Simulation summary

[DD-r²SCAN] monoclinic HfO2, C-on-O substitution (C_O), charge-state-specific ground-state geometry (remark: not checked against measurements): relaxation volume (charge +3, Fermi level at the valence band top) = -2.9 Å³, relaxation volume (charge +3, Fermi level at the conduction band bottom) = 0.8 Å³
[hybrid DFT (HSE06)] zinc-blende SiGe (F-43m), P on Ge's site next to a vacancy of Si, an ordered alloy, in its lowest form at each charge (remark: the spin is unsure; not checked against measurements): relaxation volume (charge -1, Fermi level at the valence band top) = -17.8 Å³, relaxation volume (charge -1, Fermi level at the conduction band bottom) = -15.0 Å³, slope of the formation energy with tensile biaxial strain in the (001) plane (charge -1, Fermi level at the valence band top) = 122 meV/%, slope of the formation energy with tensile strain under uniaxial stress along [110] (charge -1, Fermi level at the valence band top, minimum over orientations) = 17 meV/%, slope of the formation energy with tensile strain under uniaxial stress along [110] (charge -1, Fermi level at the valence band top, maximum over orientations) = 100 meV/%
[DFT-PBEsol] theta-TaN, H-on-N substitution (H_N) (remark: not checked against measurements): relaxation volume = 1.1 Å³, slope of the formation energy with tensile biaxial strain in the (001) plane = -57 meV/%, slope of the formation energy with tensile strain under uniaxial stress along [100] (minimum over orientations) = -55 meV/%, slope of the formation energy with tensile strain under uniaxial stress along [100] (maximum over orientations) = 49 meV/%
[DFT (r2SCAN)] beta-Ga2O3, C-C pair (C_O–C_O), charge-state-specific ground-state geometry (remark: not checked against measurements): relaxation volume (charge +1, Fermi level at the valence band top) = 6.7 Å³, relaxation volume (charge +1, Fermi level at the conduction band bottom) = 14.0 Å³
[DFT-PBEsol] 4H-SiC (P63mc), interstitial Cl, in the lowest form on its migration path (remark: not checked against measurements): relaxation volume (charge +1, Fermi level at the valence band top) = 16.4 Å³, relaxation volume (charge +1, Fermi level at the conduction band bottom) = 16.6 Å³
[DFT (r2SCAN)] HfN (Fm-3m), H diffusing interstitially, at the highest-energy saddle point for 3D diffusion, H coordinated by 2 Hf and 2 N (remark: rough, from a coarse k-mesh): relaxation volume = 5.3 Å³
[DD-r²SCAN] Si, As at an interstitial site (As_i), charge-state-specific ground-state geometry: relaxation volume (charge +1, Fermi level at the valence band top) = 23.4 Å³, relaxation volume (charge +1, Fermi level at the conduction band bottom) = 20.6 Å³, slope of the formation energy with tensile biaxial strain in the (001) plane (charge +1, Fermi level at the valence band top, minimum over orientations) = -244 meV/%, slope of the formation energy with tensile biaxial strain in the (001) plane (charge +1, Fermi level at the valence band top, maximum over orientations) = -59 meV/%, slope of the formation energy with tensile strain under uniaxial stress along [110] (charge +1, Fermi level at the valence band top, minimum over orientations) = -124 meV/%, slope of the formation energy with tensile strain under uniaxial stress along [110] (charge +1, Fermi level at the valence band top, maximum over orientations) = -24 meV/%
[RPBE] Pt (Fm-3m), Ge on Pt's site (remark: the same calculation in PBEsol missed its lab check): relaxation volume = -0.3 Å³, slope of the formation energy with tensile biaxial strain in the (111) plane = 3 meV/%, slope of the formation energy with tensile strain under uniaxial stress along [100] = 1 meV/%
[DFT (r2SCAN)] alpha-alumina, bismuth dopant on an aluminum site, lowest formation energy configuration for each q (remark: not checked against measurements): relaxation volume (charge +1, Fermi level at the valence band top) = 15.2 Å³, relaxation volume (charge +1, Fermi level at the conduction band bottom) = 23.1 Å³
[DFT (r2SCAN)] CoSi (P213), In-on-Si substitution (In_Si): relaxation volume (216-site supercell) = 10.3 Å³, distance from the defect atom to the nearest Co atom = 2.45 Å, Bader charge of the In defect atom = 0.53 e
[DFT (r2SCAN)] AlN, Mg-H pair (Mg_Al–H_i), charge-state-specific ground-state geometry (remark: the pair may not be bound; not checked against measurements): relaxation volume (charge -2, Fermi level at the valence band top) = 9.2 Å³, relaxation volume (charge -2, Fermi level at the conduction band bottom) = -4.3 Å³, slope of the formation energy with tensile biaxial strain in the (001) plane (charge -2, Fermi level at the valence band top) = -361 meV/%, slope of the formation energy with tensile strain under uniaxial stress along [100] (charge -2, Fermi level at the valence band top, minimum over orientations) = -133 meV/%, slope of the formation energy with tensile strain under uniaxial stress along [100] (charge -2, Fermi level at the valence band top, maximum over orientations) = -126 meV/%
[DFT (r2SCAN)] α-quartz SiO2 (P3221), S at an interstitial site (S_i), ground-state configuration along the migration path (remark: a rival form or path lies close; not checked against measurements): relaxation volume (charge 0) = 38.4 Å³
[DFT (r2SCAN)] MgO, Pt-on-Mg substitution (Pt_Mg), charge-state-specific ground-state geometry (remark: not checked against measurements): relaxation volume (charge +2, Fermi level at the valence band top) = 5.5 Å³, relaxation volume (charge +2, Fermi level at the conduction band bottom) = 25.1 Å³, slope of the formation energy with tensile biaxial strain in the (001) plane (charge +2, Fermi level at the valence band top) = -79 meV/%, slope of the formation energy with tensile strain under uniaxial stress along [110] (charge +2, Fermi level at the valence band top) = -37 meV/%
[DFT (r2SCAN)] CoSi2 (Fm-3m), vacancy on the Co sublattice (V_Co): relaxation volume (192-site supercell) = -4.0 Å³, distance from the vacant site to the nearest Si atom = 2.28 Å
[DFT (r2SCAN)] tetragonal GeO2, N-vacancy pair (N_O–V_O), charge-state-specific ground-state geometry (remark: not checked against measurements): relaxation volume (charge +1, Fermi level at the valence band top) = 3.6 Å³, relaxation volume (charge +1, Fermi level at the conduction band bottom) = 11.9 Å³, slope of the formation energy with tensile biaxial strain in the (001) plane (charge +1, Fermi level at the valence band top) = -63 meV/%, slope of the formation energy with tensile strain under uniaxial stress along [100] (charge +1, Fermi level at the valence band top) = -17 meV/%
[DD-r²SCAN] ZnGaInO4 (P2/m), N-on-O substitution (N_O), no cation disorder, lowest-energy defect geometry at each charge (remark: not checked against measurements): relaxation volume (charge -1, Fermi level at the valence band top) = 1.2 Å³, relaxation volume (charge -1, Fermi level at the conduction band bottom) = -2.5 Å³, slope of the formation energy with tensile biaxial strain in the (001) plane (charge -1, Fermi level at the valence band top) = -70 meV/%, slope of the formation energy with tensile strain under uniaxial stress along [100] (charge -1, Fermi level at the valence band top) = -18 meV/%
[DD-r²SCAN] cassiterite (SnO2), W-on-Sn substitution (W_Sn), charge-state-specific ground-state geometry (remark: not checked against measurements): relaxation volume (charge +2, Fermi level at the valence band top) = -3.8 Å³, relaxation volume (charge +2, Fermi level at the conduction band bottom) = 13.4 Å³, slope of the formation energy with tensile biaxial strain in the (001) plane (charge +2, Fermi level at the valence band top) = 63 meV/%, slope of the formation energy with tensile strain under uniaxial stress along [100] (charge +2, Fermi level at the valence band top) = 13 meV/%
[DD-r²SCAN] β-Si3N4, O-on-N substitution (O_N), charge-state-specific ground-state geometry (remark: not checked against measurements): relaxation volume (charge +1, Fermi level at the valence band top) = -1.3 Å³, relaxation volume (charge +1, Fermi level at the conduction band bottom) = 1.0 Å³, slope of the formation energy with tensile biaxial strain in the (001) plane (charge +1, Fermi level at the valence band top) = 34 meV/%, slope of the formation energy with tensile strain under uniaxial stress along [100] (charge +1, Fermi level at the valence band top) = 10 meV/%
[DFT-PBEsol] B2 NiAl (Pm-3m), Ta on Al's site (remark: not checked against measurements): relaxation volume = 6.5 Å³, slope of the formation energy with tensile biaxial strain in the (001) plane = -48 meV/%, slope of the formation energy with tensile strain under uniaxial stress along [100] = -15 meV/%
[DFT-PBEsol] Rh, Co on a lattice site (Co_Rh) (remark: this method missed its lab check): relaxation volume = -2.4 Å³, slope of the formation energy with tensile biaxial strain in the (111) plane = 66 meV/%, slope of the formation energy with tensile strain under uniaxial stress along [100] = 18 meV/%
[DFT (r2SCAN)] Cu (Fm-3m), I on a lattice site (I_Cu): relaxation volume (216-site supercell) = 17.1 Å³, distance from the defect atom to the nearest Cu atom = 2.67 Å, Bader charge of the I defect atom = -0.21 e
[DFT (r2SCAN)] bixbyite In2O3, Ti-on-In substitution (Ti_In), charge-state-specific ground-state geometry (remark: not checked against measurements): relaxation volume (charge +1, Fermi level at the valence band top) = -7.4 Å³, relaxation volume (charge +1, Fermi level at the conduction band bottom) = -2.0 Å³, slope of the formation energy with tensile biaxial strain in the (001) plane (charge +1, Fermi level at the valence band top, minimum over orientations) = 72 meV/%, slope of the formation energy with tensile biaxial strain in the (001) plane (charge +1, Fermi level at the valence band top, maximum over orientations) = 84 meV/%, slope of the formation energy with tensile strain under uniaxial stress along [110] (charge +1, Fermi level at the valence band top, minimum over orientations) = 21 meV/%, slope of the formation energy with tensile strain under uniaxial stress along [110] (charge +1, Fermi level at the valence band top, maximum over orientations) = 28 meV/%
[DFT-PBEsol] wurtzite GaN (P63mc), interstitial Ar, in the lowest form on its migration path (remark: not checked against measurements): relaxation volume (charge 0) = 21.2 Å³
[DD-r²SCAN] zircon-type ZrSiO4, vacancy-H pair (V_O–H_i), charge-state-specific ground-state geometry (remark: not checked against measurements): relaxation volume (charge -2, Fermi level at the valence band top) = 2.6 Å³, relaxation volume (charge -2, Fermi level at the conduction band bottom) = -6.0 Å³
[DFT (r2SCAN)] PtAl2 (Fm-3m), interstitial Cl, most stable site, Cl next to 3 Pt and 4 Al, host Al displaced off the lattice sites (remark: rough, from a coarse k-mesh): relaxation volume = 14.7 Å³
[RPBE] Co (P63/mmc), B diffusing interstitially, ferromagnetic, highest transition state on the 3D diffusion path, B with 3 Co neighbors (remark: rough, from a coarse k-mesh): relaxation volume = 9.3 Å³
[DFT (r2SCAN)] HfSiO4 (I41/amd), Sn on Hf's site, in its lowest form at each charge (remark: not checked against measurements): relaxation volume (charge -2, Fermi level at the valence band top) = 18.5 Å³, relaxation volume (charge -2, Fermi level at the conduction band bottom) = 10.6 Å³, slope of the formation energy with tensile biaxial strain in the (001) plane (charge -2, Fermi level at the valence band top) = -348 meV/%, slope of the formation energy with tensile strain under uniaxial stress along [100] (charge -2, Fermi level at the valence band top) = -165 meV/%
[DFT (r2SCAN)] cubic Y2O3, Ti-vacancy pair (Ti_Y–V_Y), ground-state configuration along the migration path (remark: a rival form or path lies close; not checked against measurements): relaxation volume (charge -2, Fermi level at the valence band top) = -3.6 Å³, relaxation volume (charge -2, Fermi level at the conduction band bottom) = -12.3 Å³
[RPBE] Ir, Si on a lattice site (Si_Ir) (remark: the same calculation in PBEsol missed its lab check): relaxation volume = -1.7 Å³, slope of the formation energy with tensile biaxial strain in the (111) plane = 54 meV/%, slope of the formation energy with tensile strain under uniaxial stress along [100] = 16 meV/%
[DFT-PBEsol] rock salt ZrN, Si-on-Zr substitution (Si_Zr) (remark: not checked against measurements): relaxation volume = -5.9 Å³, slope of the formation energy with tensile biaxial strain in the (001) plane = 160 meV/%, slope of the formation energy with tensile strain under uniaxial stress along [100] = 67 meV/%
[DFT (r2SCAN)] Mo (Im-3m), N diffusing interstitially, highest saddle point along the three-dimensional migration path, N with 4 Mo in its first coordination shell (remark: rough, from a coarse k-mesh): relaxation volume = 9.1 Å³